When Na5BiSe4 (space group #71) is calculated with r2SCAN shifted to the HSE06 gap + spin-orbit coupling, the computed absorption onset energy minus bandgap is 0.21 eV, the direct absorption onset at α = 10 μm⁻¹ is 2.26 eV, the 589 nm absorption coefficient due to k-conserving transitions is 6.4 per μm and the η_max of an ideal 0.5 μm thick solar cell (direct transitions only) is 23.9 %. We ran r2SCAN shifted to the HSE06 gap on RuAs4 (space group #2) and found that its computed absorption onset energy minus bandgap is 0.32 eV, its direct absorption onset at α = 10 μm⁻¹ is 1.81 eV, its 589 nm absorption coefficient due to k-conserving transitions is 22 per μm and its η_max of an ideal 0.5 μm thick solar cell (direct transitions only) is 23.5 %. When RbYPuBr6 (space group #163) is calculated with r2SCAN+rVV10 shifted to the HSE06 gap, the computed absorption onset energy minus bandgap is 0.04 eV, the direct absorption onset at α = 10 μm⁻¹ is 1.77 eV, the 589 nm absorption coefficient due to k-conserving transitions is 2.6 per μm and the η_max of an ideal 0.5 μm thick solar cell (direct transitions only) is 25.9 %. We ran r2SCAN shifted to the HSE06 gap on Ag2MgHgCl6 (space group #146) and found that its computed absorption onset energy minus bandgap is 0.50 eV, its direct absorption onset at α = 10 μm⁻¹ is 3.58 eV, its 589 nm absorption coefficient due to k-conserving transitions is 0.00 per μm and its η_max of an ideal 0.5 μm thick solar cell (direct transitions only) is 3.5 %. When SrFeO2I (space group #12) is calculated with r2SCAN+U shifted to the HSE06 gap, the computed absorption onset energy minus bandgap is 0.69 eV, the direct absorption onset at α = 10 μm⁻¹ is 3.57 eV, the 589 nm absorption coefficient due to k-conserving transitions is 0.00 per μm and the η_max of an ideal 0.5 μm thick solar cell (direct transitions only) is 3.0 %. We ran r2SCAN shifted to the HSE06 gap on Pu4MoO10 (space group #166) and found that its computed absorption onset energy minus bandgap is 0.11 eV, its direct absorption onset at α = 10 μm⁻¹ is 1.84 eV, its 589 nm absorption coefficient due to k-conserving transitions is 12 per μm and its η_max of an ideal 0.5 μm thick solar cell (direct transitions only) is 26.1 %. When FrWCl6 (space group #15) is calculated with r2SCAN+U+rVV10 shifted to the HSE06 gap, the computed absorption onset energy minus bandgap is 0.20 eV, the direct absorption onset at α = 10 μm⁻¹ is 2.68 eV, the 589 nm absorption coefficient due to k-conserving transitions is 0.40 per μm and the η_max of an ideal 0.5 μm thick solar cell (direct transitions only) is 15.0 %. We ran r2SCAN+rVV10 shifted to the HSE06 gap on SrAg2Te2 (space group #62) and found that its computed absorption onset energy minus bandgap is 0.05 eV, its direct absorption onset at α = 10 μm⁻¹ is 2.04 eV, its 589 nm absorption coefficient due to k-conserving transitions is 13 per μm and its η_max of an ideal 0.5 μm thick solar cell (direct transitions only) is 30.8 %. When CuInBr4 (space group #112) is calculated with r2SCAN+rVV10 shifted to the HSE06 gap, the computed absorption onset energy minus bandgap is 0.05 eV, the direct absorption onset at α = 10 μm⁻¹ is 3.34 eV, the 589 nm absorption coefficient due to k-conserving transitions is 0.00 per μm and the η_max of an ideal 0.5 μm thick solar cell (direct transitions only) is 10.1 %. When Na2BaCeBr8 (space group #10) is calculated with r2SCAN+rVV10 shifted to the HSE06 gap, the computed absorption onset energy minus bandgap is 0.32 eV, the direct absorption onset at α = 10 μm⁻¹ is 2.72 eV, the 589 nm absorption coefficient due to k-conserving transitions is 1.5 per μm and the η_max of an ideal 0.5 μm thick solar cell (direct transitions only) is 21.7 %. We ran r2SCAN+rVV10 shifted to the HSE06 gap on AgBr3 (space group #166) and found that its computed absorption onset energy minus bandgap is 0.63 eV, its direct absorption onset at α = 10 μm⁻¹ is 2.49 eV, its 589 nm absorption coefficient due to k-conserving transitions is 2.6 per μm and its η_max of an ideal 0.5 μm thick solar cell (direct transitions only) is 19.6 %. When Ba4YCuW2O12 (space group #123) is calculated with r2SCAN shifted to the HSE06 gap, the computed absorption onset energy minus bandgap is 1.02 eV, the direct absorption onset at α = 10 μm⁻¹ is 3.10 eV, the 589 nm absorption coefficient due to k-conserving transitions is 0.0091 per μm and the η_max of an ideal 0.5 μm thick solar cell (direct transitions only) is 6.6 %.